{"formula": "Cs2MoO2S2", "sg": "C2/c", "case": "(001) surface, 13.1 Å film", "xc": "HSE06 hybrid DFT", "electron affinity [eV]": 2.69}
{"formula": "La₂Ti₂O₇ (lanthanum dititanate)", "case": "(110) slab, thickness: approx. 12 Å, indexing: ordered cell, substitution: S for outermost O", "xc": "mBEEF", "electron affinity [eV]": 3.45}
{"formula": "ZrNiSi", "sg": "P63mc", "case": "(11-20) surface, 4.0 Å film", "xc": "HSE06 hybrid DFT", "remark": "doubtful", "electron affinity [eV]": 3.91}
{"formula": "InScO₃ (112̄0) surface", "sg": "R3m, no. 160", "case": "film 6.8 angstroms in thickness", "xc": "HSE06 hybrid DFT", "electron affinity [eV]": 3.21}
{"formula": "RbK₂OsO₄ (100) surface", "sg": "I4̄m2, no. 119", "case": "film 12.7 angstroms in thickness", "xc": "HSE06 hybrid DFT", "electron affinity [eV]": 3.28}
{"formula": "Ca₂VO₄ (010) surface", "sg": "Pbam, no. 55", "case": "film 13.7 angstroms in thickness", "xc": "DFT (PBEsol)", "electron affinity [eV]": 2.01}
{"formula": "BeCu₂Br₄ (100) surface", "sg": "I4̄2m, no. 121", "case": "film 8.4 angstroms in thickness", "xc": "SCAN+rVV10", "electron affinity [eV]": 3.17}
{"formula": "In₃GaPAs₃ (112̄0) surface", "sg": "P3m1, no. 156", "case": "film 8.4 angstroms in thickness", "xc": "r2SCAN meta-GGA", "electron affinity [eV]": 3.83}
{"formula": "Mg₂MnCl₆", "sg": "C2/m, no. 12", "case": "two-dimensional crystal, 1L", "xc": "HISS", "electron affinity [eV]": 2.51}
{"formula": "RbRuF₆ (rubidium hexafluororuthenate(V))", "case": "(112̄0) slab, approx. thickness 8 Å, Cl instead of the outermost F", "xc": "HISS", "electron affinity [eV]": 6.13}
{"formula": "CsRhSe₂ (112̄0) surface", "sg": "R3m, no. 160", "case": "film 5.8 angstroms in thickness", "xc": "SCAN", "electron affinity [eV]": 3.01}
{"formula": "InGaAsSb", "sg": "P2221", "case": "(110) surface, 13.0 Å film", "xc": "HSE12+SOC", "electron affinity [eV]": 3.83}
{"formula": "Ga₂AlSb₃ (100) surface", "sg": "Cmc2₁, no. 36", "case": "film 19.4 angstroms in thickness", "xc": "HSEsol", "electron affinity [eV]": 3.71}
{"formula": "CsI₂Br (cesium bromodiiodide)", "sg": "Pnma, no. 62", "case": "(001) slab, film 4.8 angstroms in thickness", "xc": "TASK", "electron affinity [eV]": 3.61}
{"formula": "SrGeV₂O₈ (100) surface", "sg": "C2/m, no. 12", "case": "film 8.4 angstroms in thickness", "xc": "DFT (PBEsol)", "electron affinity [eV]": 5.41}
{"formula": "Ca₂MoO₅ (100) surface", "sg": "C2, no. 5", "case": "film 12.9 angstroms in thickness", "xc": "HSEsol", "electron affinity [eV]": 2.18}
{"formula": "RbNaCdO₂ (001) surface", "sg": "C2/c, no. 15", "case": "film 7.2 angstroms in thickness", "xc": "BEEF-vdW", "electron affinity [eV]": 2.65}
{"formula": "Cd₃ZnS₂Te₂ (112̄0) surface", "sg": "P3m1, no. 156", "case": "film 4.3 angstroms in thickness", "xc": "PBEsol+D3(BJ)", "electron affinity [eV]": 3.29}
{"formula": "CsRbPdSe₂ (100) surface", "sg": "Imm2, no. 44", "case": "film 15.3 angstroms in thickness", "xc": "vdW-DF-cx", "electron affinity [eV]": 2.65}
{"formula": "Li2O", "sg": "Pnma", "case": "(001) surface, 5.8 Å film", "xc": "rev-vdW-DF2", "electron affinity [eV]": 1.55}
{"formula": "K₄MgCdSn₂ (112̄0) surface", "sg": "P6̄m2, no. 187", "case": "film 13.0 angstroms in thickness", "xc": "HSE12s", "electron affinity [eV]": 2.92}
{"formula": "Cd2OS", "sg": "I-42d", "case": "(110) surface, 7.7 Å film", "xc": "HSE06 hybrid DFT", "electron affinity [eV]": 4.34}
{"formula": "YInGaN3", "sg": "P21", "case": "(100) surface, 10.6 Å film", "xc": "HSEsol", "electron affinity [eV]": 4.08}
{"formula": "Ga₅P₄Sb (100) surface", "sg": "I4̄, no. 82", "case": "film 17.6 angstroms in thickness", "xc": "HSE12s+SOC", "electron affinity [eV]": 3.37}